{"compound": "ScNbRu4", "space_group": "F-43m, #216", "system": "on the lattice of ScNbCo4", "method": "vdW-DF-cx", "density of states within about 0.2 eV of the Fermi level [states/eV per atom]": 0.925}